Relaxed structures from a DFT study of Mg on B's site next to interstitial H in BN (F-43m)

They can include metastable forms, forms that only their symmetry keeps from distorting, and reference structures, such as a clean host or a free molecule. Many lattices were held, and may come from another functional. Learned potentials proposed many of the starting structures, and made any amorphous part.

A supercell with the defect (47 B, 1 H, 1 Mg and 48 N atoms, charge -2), relaxed in r2SCAN:
97
Lattice="7.2196 -3.6098 3.6098 7.2196 -1.8049 -5.4147 0 9.0245 -1.8049" pbc="T T T"
N 6.319 6.314 -6.312
B 9.017 3.621 -5.408
B 7.215 5.412 -5.413
B 5.39 7.192 -5.374
B 7.417 1.574 -5.185
N 8.27 -1.077 -4.657
N 6.111 1.033 -4.643
H 8.088 0.906 -4.517
N 9.974 0.907 -4.518
N 8.159 2.778 -4.481
N 6.316 4.514 -4.512
N 9.936 4.52 -4.511
N 4.486 6.28 -4.496
N 8.118 6.311 -4.509
B 5.382 1.83 -3.66
B 9.041 -1.836 -3.647
Mg 7.197 -0.021 -3.589
B 10.834 0.009 -3.62
B 9.057 1.84 -3.563
B 12.631 1.812 -3.61
B 3.611 3.62 -3.607
B 7.226 3.618 -3.616
B 10.844 3.626 -3.598
B 5.412 5.396 -3.598
B 9.025 5.418 -3.61
B 3.604 7.205 -3.595
N 11.694 -2.7 -2.75
N 13.477 -0.828 -2.783
N 9.921 -0.892 -2.718
N 4.515 0.899 -2.715
N 11.719 0.923 -2.708
N 6.327 2.71 -2.717
N 9.971 2.745 -2.689
N 4.52 4.503 -2.692
N 8.13 4.517 -2.697
N 2.708 6.305 -2.696
N 6.32 6.273 -2.664
N 6.165 -1.067 -2.542
N 8.27 1.047 -2.533
B 12.601 -3.56 -1.83
B 7.182 -1.839 -1.77
B 10.818 -1.787 -1.823
B 5.39 -0.04 -1.777
B 9.041 0.037 -1.774
B 12.638 -0.003 -1.841
B 3.625 1.793 -1.822
B 7.259 1.825 -1.78
B 10.826 1.803 -1.79
B 1.797 3.603 -1.816
B 5.425 3.602 -1.808
B 9.036 3.618 -1.797
B 3.612 5.403 -1.794
B 7.223 5.398 -1.789
B 1.8 7.206 -1.806
B 0.039 8.999 -1.825
N 0.94 2.675 -0.974
N 11.735 -4.506 -0.899
N 9.928 -2.703 -0.907
N 4.486 -0.92 -0.866
N 8.117 -0.906 -0.896
N 11.694 -0.859 -0.911
N 2.751 0.884 -0.941
N 6.319 0.897 -0.9
N 9.946 0.906 -0.861
N 4.522 2.707 -0.915
N 8.126 2.738 -0.873
N 2.708 4.509 -0.9
N 6.324 4.505 -0.896
N 9.938 4.51 -0.901
N 0.898 6.319 -0.906
N 4.52 6.301 -0.894
B 10.839 -3.607 -0.003
B 5.412 -1.817 0.019
B 9.025 -1.805 -0.004
B 3.606 -0.015 0.002
B 7.215 -0.002 0.003
B 1.837 1.759 -0.035
B 5.412 1.805 -0.007
B 9.02 1.807 0.013
B 3.62 3.608 0.001
B 7.222 3.61 -0.001
B 5.426 5.417 0.008
B 3.61 7.216 -0.01
N 8.13 -2.719 0.897
N 2.726 -0.945 0.899
N 6.315 -0.903 0.9
N 9.936 -0.904 0.894
N 4.499 0.902 0.881
N 8.117 0.905 0.9
N 6.313 2.726 0.883
N 4.522 4.524 0.903
N 8.126 4.482 0.871
B 9.036 -3.618 1.796
B 7.226 -1.799 1.796
B 5.418 0.035 1.807
B 7.181 1.799 1.811
N 6.327 -2.699 2.704

A supercell with the defect (47 B, 1 H, 1 Mg and 48 N atoms, charge -2), relaxed in HSE06:
97
Lattice="7.2196 -3.6098 3.6098 7.2196 -1.8049 -5.4147 0 9.0245 -1.8049" pbc="T T T"
N 6.319 6.314 -6.312
B 9.017 3.621 -5.409
B 7.215 5.412 -5.413
B 5.388 7.19 -5.374
B 7.424 1.57 -5.181
N 8.272 -1.078 -4.659
N 6.112 1.036 -4.646
H 8.093 0.902 -4.513
N 9.974 0.907 -4.518
N 8.16 2.775 -4.481
N 6.315 4.514 -4.513
N 9.936 4.52 -4.511
N 4.485 6.28 -4.496
N 8.117 6.311 -4.509
B 5.381 1.833 -3.659
B 9.043 -1.837 -3.646
Mg 7.194 -0.024 -3.587
B 10.834 0.009 -3.619
B 9.06 1.843 -3.564
B 12.631 1.811 -3.61
B 3.611 3.62 -3.606
B 7.226 3.618 -3.616
B 10.844 3.627 -3.599
B 5.412 5.397 -3.598
B 9.025 5.418 -3.61
B 3.604 7.206 -3.596
N 11.694 -2.7 -2.751
N 13.474 -0.825 -2.786
N 9.921 -0.893 -2.718
N 4.516 0.899 -2.715
N 11.718 0.924 -2.708
N 6.327 2.71 -2.716
N 9.971 2.746 -2.689
N 4.519 4.503 -2.692
N 8.13 4.516 -2.697
N 2.707 6.305 -2.696
N 6.319 6.273 -2.664
N 6.161 -1.071 -2.539
N 8.272 1.049 -2.532
B 12.601 -3.56 -1.833
B 7.183 -1.841 -1.768
B 10.819 -1.787 -1.823
B 5.388 -0.04 -1.775
B 9.043 0.036 -1.773
B 12.637 -0.002 -1.841
B 3.625 1.794 -1.823
B 7.258 1.827 -1.779
B 10.824 1.803 -1.791
B 1.798 3.604 -1.817
B 5.426 3.602 -1.808
B 9.036 3.618 -1.797
B 3.612 5.404 -1.794
B 7.223 5.398 -1.788
B 1.8 7.206 -1.807
B 0.039 8.998 -1.827
N 0.941 2.675 -0.971
N 11.736 -4.506 -0.899
N 9.928 -2.703 -0.907
N 4.485 -0.919 -0.865
N 8.117 -0.906 -0.896
N 11.694 -0.859 -0.911
N 2.752 0.884 -0.942
N 6.319 0.897 -0.9
N 9.946 0.906 -0.861
N 4.522 2.707 -0.915
N 8.126 2.739 -0.873
N 2.708 4.51 -0.9
N 6.324 4.505 -0.896
N 9.938 4.511 -0.901
N 0.897 6.319 -0.906
N 4.519 6.301 -0.894
B 10.839 -3.607 -0.003
B 5.412 -1.817 0.018
B 9.025 -1.805 -0.003
B 3.605 -0.014 0.002
B 7.215 -0.001 0.003
B 1.84 1.759 -0.038
B 5.411 1.805 -0.007
B 9.019 1.807 0.013
B 3.621 3.608 0.001
B 7.222 3.611 -0.001
B 5.426 5.417 0.007
B 3.61 7.215 -0.011
N 8.129 -2.719 0.898
N 2.726 -0.945 0.899
N 6.315 -0.903 0.9
N 9.936 -0.904 0.894
N 4.498 0.902 0.88
N 8.117 0.905 0.9
N 6.313 2.727 0.882
N 4.522 4.524 0.902
N 8.126 4.483 0.871
B 9.036 -3.618 1.796
B 7.225 -1.8 1.796
B 5.417 0.036 1.806
B 7.181 1.8 1.809
N 6.327 -2.699 2.704

A supercell with the defect (47 B, 1 H, 1 Mg and 48 N atoms, charge -2), relaxed in PBEsol:
97
Lattice="7.2196 -3.6098 3.6098 7.2196 -1.8049 -5.4147 0 9.0245 -1.8049" pbc="T T T"
N 6.318 6.314 -6.312
B 9.019 3.624 -5.41
B 7.216 5.412 -5.413
B 5.388 7.19 -5.376
B 7.396 1.603 -5.213
N 8.271 -1.078 -4.658
N 6.108 1.037 -4.647
H 8.094 0.914 -4.526
N 9.975 0.907 -4.518
N 8.158 2.782 -4.484
N 6.315 4.515 -4.512
N 9.937 4.52 -4.511
N 4.485 6.279 -4.496
N 8.118 6.311 -4.508
B 5.38 1.832 -3.655
B 9.041 -1.836 -3.643
Mg 7.191 -0.022 -3.589
B 10.835 0.007 -3.618
B 9.052 1.836 -3.572
B 12.631 1.81 -3.609
B 3.612 3.621 -3.605
B 7.227 3.62 -3.615
B 10.844 3.625 -3.599
B 5.412 5.398 -3.597
B 9.026 5.418 -3.609
B 3.604 7.206 -3.596
N 11.695 -2.701 -2.751
N 13.489 -0.838 -2.773
N 9.922 -0.894 -2.717
N 4.517 0.899 -2.713
N 11.721 0.92 -2.707
N 2.718 2.706 -2.716
N 6.327 2.71 -2.716
N 9.97 2.743 -2.691
N 4.52 4.503 -2.691
N 8.131 4.516 -2.696
N 2.708 6.306 -2.696
N 6.32 6.272 -2.663
N 6.161 -1.072 -2.537
N 8.27 1.047 -2.532
B 12.599 -3.565 -1.831
B 7.185 -1.841 -1.768
B 10.82 -1.788 -1.822
B 5.388 -0.038 -1.774
B 9.041 0.033 -1.774
B 12.638 -0.002 -1.835
B 3.625 1.794 -1.82
B 7.256 1.825 -1.779
B 10.823 1.801 -1.791
B 1.799 3.604 -1.819
B 5.426 3.602 -1.807
B 9.036 3.616 -1.798
B 3.613 5.404 -1.795
B 7.224 5.396 -1.787
B 1.8 7.208 -1.807
B 0.036 8.999 -1.826
N 0.938 2.679 -0.978
N 11.736 -4.507 -0.899
N 9.93 -2.704 -0.907
N 4.485 -0.919 -0.864
N 8.118 -0.907 -0.896
N 11.695 -0.858 -0.91
N 2.751 0.886 -0.939
N 6.319 0.897 -0.899
N 9.946 0.905 -0.861
N 4.522 2.706 -0.914
N 8.126 2.738 -0.874
N 2.708 4.51 -0.901
N 6.324 4.504 -0.895
N 9.938 4.51 -0.901
N 0.898 6.32 -0.907
N 4.52 6.3 -0.894
B 10.84 -3.607 -0.003
B 5.412 -1.818 0.018
B 9.026 -1.805 -0.003
B 3.604 -0.014 0.004
B 7.216 -0.002 0.003
B 1.833 1.768 -0.031
B 5.412 1.804 -0.005
B 9.02 1.808 0.011
B 3.622 3.608 0.001
B 7.222 3.61 0
B 5.426 5.416 0.008
B 3.611 7.214 -0.011
N 8.13 -2.72 0.898
N 2.726 -0.945 0.899
N 6.315 -0.904 0.899
N 4.502 0.901 0.884
N 8.118 0.906 0.899
N 6.314 2.723 0.886
N 4.523 4.523 0.903
N 8.126 4.483 0.871
B 9.036 -3.617 1.798
B 7.226 -1.801 1.794
B 5.418 0.03 1.807
B 7.187 1.801 1.809
N 6.327 -2.7 2.704

A supercell with the defect (47 B, 1 H, 1 Mg and 48 N atoms, charge -2), relaxed in RPBE:
97
Lattice="7.2196 -3.6098 3.6098 7.2196 -1.8049 -5.4147 0 9.0245 -1.8049" pbc="T T T"
N 6.318 6.314 -6.312
B 9.019 3.624 -5.41
B 7.216 5.412 -5.413
B 5.388 7.19 -5.375
B 7.401 1.597 -5.207
N 8.27 -1.078 -4.657
N 6.108 1.037 -4.646
H 8.091 0.916 -4.525
N 9.975 0.907 -4.518
N 8.158 2.782 -4.484
N 6.315 4.515 -4.512
N 9.937 4.52 -4.511
N 4.485 6.279 -4.496
N 8.118 6.311 -4.508
B 5.38 1.832 -3.656
B 9.041 -1.836 -3.644
Mg 7.191 -0.021 -3.589
B 10.835 0.008 -3.618
B 9.052 1.836 -3.572
B 12.631 1.81 -3.609
B 3.611 3.621 -3.605
B 7.226 3.62 -3.615
B 10.844 3.625 -3.599
B 5.412 5.397 -3.597
B 9.026 5.418 -3.61
B 3.604 7.206 -3.596
N 11.694 -2.701 -2.751
N 13.49 -0.838 -2.773
N 9.921 -0.893 -2.717
N 4.517 0.899 -2.713
N 11.721 0.92 -2.707
N 2.718 2.706 -2.716
N 6.327 2.709 -2.716
N 9.97 2.743 -2.691
N 4.52 4.503 -2.691
N 8.131 4.516 -2.696
N 2.708 6.305 -2.696
N 6.32 6.272 -2.663
N 6.162 -1.071 -2.538
N 8.27 1.047 -2.533
B 12.6 -3.564 -1.831
B 7.184 -1.841 -1.768
B 10.82 -1.788 -1.822
B 5.388 -0.039 -1.775
B 9.041 0.034 -1.774
B 12.639 -0.003 -1.836
B 3.625 1.794 -1.821
B 7.256 1.825 -1.78
B 10.823 1.801 -1.792
B 1.799 3.604 -1.819
B 5.426 3.602 -1.807
B 9.036 3.617 -1.798
B 3.613 5.404 -1.794
B 7.224 5.396 -1.787
B 1.8 7.208 -1.807
B 0.037 8.999 -1.826
N 0.938 2.679 -0.978
N 11.737 -4.507 -0.899
N 9.93 -2.704 -0.907
N 4.485 -0.919 -0.864
N 8.118 -0.907 -0.896
N 11.694 -0.858 -0.91
N 2.751 0.886 -0.939
N 6.319 0.897 -0.9
N 9.946 0.905 -0.861
N 4.522 2.707 -0.914
N 8.126 2.738 -0.874
N 2.708 4.509 -0.9
N 6.324 4.504 -0.895
N 9.939 4.51 -0.901
N 0.898 6.32 -0.907
N 4.52 6.3 -0.894
B 10.84 -3.607 -0.003
B 5.412 -1.817 0.018
B 9.026 -1.805 -0.003
B 3.604 -0.014 0.004
B 7.216 -0.002 0.002
B 1.832 1.768 -0.031
B 5.412 1.804 -0.005
B 9.02 1.807 0.011
B 3.622 3.608 0.001
B 7.222 3.609 0
B 5.426 5.416 0.008
B 3.611 7.214 -0.011
N 8.13 -2.719 0.898
N 2.726 -0.945 0.899
N 6.315 -0.904 0.899
N 4.501 0.901 0.884
N 8.118 0.906 0.899
N 6.314 2.723 0.886
N 4.522 4.523 0.903
N 8.126 4.483 0.871
B 9.036 -3.617 1.798
B 7.226 -1.801 1.794
B 5.419 0.031 1.808
B 7.186 1.8 1.81
N 6.327 -2.699 2.705
